DFT results

crystal, system, theory, remark, result
Al in place of one Rh atom 4.3 Å below the Rh(111) surface, -, rev-vdW-DF2, this method missed its lab check on pure metals, energy to replace one rhodium atom with aluminum using the elemental solids as reservoirs -1.66 eV
Si-terminated (112) slab of tetragonal WSi2 with Ti substituted at one Si site 0.5 Å below the surface, Ti moves off-site on relaxation, RPBE on rescaled rev-vdW-DF2 geometries, the same calculation in rev-vdW-DF2 missed its lab check on pure metals, energy to replace one silicon atom with titanium using the elemental solids as reservoirs 0.05 eV; segregation energy relative to the equivalent site 4.4 Å below the surface (negative if this site is favored) -0.57 eV
Si-terminated hexagonal MoSi2(10-11) with one Mo atom 1.2 Å below the surface replaced by Ti, -, r2SCAN+rVV10 on rescaled rev-vdW-DF2 geometries, the same calculation in rev-vdW-DF2 missed its lab check on pure metals, energy to replace one molybdenum atom with titanium using the elemental solids as reservoirs -0.20 eV; segregation energy relative to the equivalent site 4.6 Å below the surface (negative if this site is favored) 0.07 eV
substitutional Sb at the Si site 4.4 Å below the Co/Si-terminated CoSi(100) surface, -, rev-vdW-DF2, this method missed its lab check on pure metals; the clean slab may be magnetic, "substitutional impurity formation energy (μ_Sb set by gaseous SbH3 minus 3/2 H2, μ_Si by bulk solid Si) 1.20 eV"
Si-terminated C54-TiSi2(111) with one Ti atom 4.7 Å below the surface replaced by Nb, indexed with a < b < c, rev-vdW-DF2, "this method missed its lab check on pure metals; the clean surface is partly reconstructed; run without spin, though it may be magnetic", energy to replace one titanium atom with niobium using the elemental solids as reservoirs 0.09 eV
Al_Pt in Pt(111) (site depth 4.6 Å), -, rev-vdW-DF2, this method missed its lab check on pure metals, energy to replace one platinum atom with aluminum using the elemental solids as reservoirs -2.85 eV
Co_Ir in Ir(100) (site depth 1.8 Å), -, RPBE on rescaled rev-vdW-DF2 geometries, "the same calculation in rev-vdW-DF2 missed its lab check on pure metals; the real surface reconstructs, unlike this one; its moment differs between functionals, so its structure may too", substitutional formation energy referenced to ferromagnetic solid Co and to solid Ir 0.06 eV; segregation energy relative to the equivalent site 3.8 Å below the surface (negative if this site is favored) -0.07 eV
W in place of one Al atom 4.7 Å below the Al(111) surface, -, r2SCAN+rVV10 on rescaled rev-vdW-DF2 geometries, the same calculation in rev-vdW-DF2 missed its lab check on pure metals, energy to replace one aluminum atom with tungsten using the elemental solids as reservoirs -0.47 eV
substitutional N at the Ta site 4.2 Å below the Si-terminated TaSi2(10-12) surface, N moves off-site on relaxation, BEEF-vdW on rescaled rev-vdW-DF2 geometries, the same calculation in rev-vdW-DF2 missed its lab check on pure metals, "substitutional impurity formation energy (μ_N set by gaseous NH3 minus 3/2 H2, μ_Ta by bulk solid Ta) 5.15 eV"
Sn-doped Mo(110) (one substitutional Sn in the topmost layer), -, BEEF-vdW on rescaled rev-vdW-DF2 geometries, the same calculation in rev-vdW-DF2 missed its lab check on pure metals, substitutional energy of Sn at the Mo site (reference states: crystalline α-Sn and Mo) -1.58 eV; segregation energy relative to the equivalent site 4.4 Å below the surface (negative if this site is favored) -2.27 eV
θ-CuAl2(001) slab with one B atom substituted at the Cu site 3.5 Å below its Al-terminated surface, -, r2SCAN+rVV10 on rescaled rev-vdW-DF2 geometries, the same calculation in rev-vdW-DF2 missed its lab check on pure metals, "substitutional impurity formation energy (μ_B set by gaseous BH3 minus 3/2 H2, μ_Cu by bulk solid Cu) 0.45 eV"
one zinc atom incorporated on the nickel sublattice of NiSi at 1.7 Å below the Ni/Si-terminated (111) face, b < a < c setting, RPBE on rescaled rev-vdW-DF2 geometries, "the same calculation in rev-vdW-DF2 missed its lab check on pure metals; metastable, as the impurity lies lower away from the site", "substitution energy ΔE_sub (Zn source: solid Zn, Ni sink: bulk ferromagnetic Ni) 1.69 eV; segregation energy relative to the equivalent site 4.0 Å below the surface (negative if this site is favored) -0.29 eV"
substitutional Ga at the Ni site 2.1 Å below the Al/Ni-terminated NiAl(110) surface, -, RPBE on rescaled rev-vdW-DF2 geometries, the same calculation in rev-vdW-DF2 missed its lab check on pure metals, "E_sub (Ga from GaH3(g) − 3/2 H2(g), Ni to FM bulk Ni) 0.31 eV; segregation energy relative to the equivalent site 4.2 Å below the surface (negative if this site is favored) -0.39 eV"
substitutional Ni at the Mo site 4.1 Å below the Si-terminated Mo3Si(110) surface, -, RPBE on rescaled rev-vdW-DF2 geometries, the same calculation in rev-vdW-DF2 missed its lab check on pure metals, substitutional formation energy referenced to ferromagnetic solid Ni and to solid Mo 1.09 eV
one bromine atom incorporated on the cobalt sublattice of CoSi2 at 1.9 Å below the Co/Si-terminated (110) face, -, BEEF-vdW on rescaled rev-vdW-DF2 geometries, "the same calculation in rev-vdW-DF2 missed its lab check on pure metals; metastable, as the impurity lies over 1 eV lower away from the site", "formation energy of substitutional Br on the Co site, with μ_Br from gas-phase HBr − ½ H2 and μ_Co from ferromagnetic bulk Co 3.85 eV; segregation energy relative to the equivalent site 3.8 Å below the surface (negative if this site is favored) -0.53 eV"
Br in place of one Ru atom in the top plane of the Ru(10-10) surface, Br relaxes off the site, rev-vdW-DF2, "this method missed its lab check on pure metals; metastable, as the impurity lies lower away from the site", formation energy of substitutional Br on the Ru site relative to HBr(g) − 1/2 H2(g) and Ru(s) -0.88 eV; segregation energy relative to the equivalent site 4.6 Å below the surface (negative if this site is favored) -5.13 eV
Ru_W in W(110) (site depth 2.2 Å), -, RPBE on rescaled rev-vdW-DF2 geometries, the same calculation in rev-vdW-DF2 missed its lab check on pure metals, energy to replace one tungsten atom with ruthenium using the elemental solids as reservoirs 0.77 eV; segregation energy relative to the equivalent site 4.4 Å below the surface (negative if this site is favored) 0.01 eV
Ti_Ta in a-Ta75Si25, averaged over sites, r²SCAN, not checked against measurements; a learned potential made the glass, substitutional defect formation energy (bulk Ti and bulk Ta reservoirs) -0.30 eV
single Ta-for-Al substitution in the terminating Al plane of RuAl(100), -, rev-vdW-DF2, this method missed its lab check on pure metals, energy to replace one aluminum atom with tantalum using the elemental solids as reservoirs 1.02 eV; segregation energy relative to the equivalent site 5.8 Å below the surface (negative if this site is favored) 1.49 eV
one bromine atom incorporated on the aluminum sublattice of IrAl at 4.4 Å below the Al/Ir-terminated (110) face, -, rev-vdW-DF2, this method missed its lab check on pure metals, formation energy of substitutional Br on the Al site relative to HBr(g) − 1/2 H2(g) and Al(s) 6.90 eV
one carbon atom incorporated on the aluminum sublattice of CoAl at 4.1 Å below the Al/Co-terminated (110) face, C moves off-site on relaxation, r2SCAN+rVV10 on rescaled rev-vdW-DF2 geometries, the same calculation in rev-vdW-DF2 missed its lab check on pure metals; the slab may have a lower magnetic state, "substitutional defect formation energy (μ_C from gaseous CH4 minus 2 H2, μ_Al from bulk solid Al) 5.51 eV"
"Sb-substituted Al3Ti(110) (Al-terminated, one Al → Sb, site depth 5.4 Å)", -, rev-vdW-DF2, this method missed its lab check on pure metals, "substitutional impurity formation energy (μ_Sb set by gaseous SbH3 minus 3/2 H2, μ_Al by bulk solid Al) -1.19 eV"
Ga_Ta in a-TaN, averaged over sites, PBEsol on r2SCAN geometries, not checked against measurements; a learned potential made the glass, substitutional defect formation energy (bulk Ga and bulk Ta reservoirs) 2.23 eV
one sulfur atom incorporated on the aluminum sublattice of Al3Sc at 4.9 Å below the Al/Sc-terminated (111) face, -, RPBE on rescaled rev-vdW-DF2 geometries, the same calculation in rev-vdW-DF2 missed its lab check on pure metals, "substitutional formation energy E_f (μ_S from gaseous H2S minus H2, μ_Al from bulk solid Al) 0.65 eV"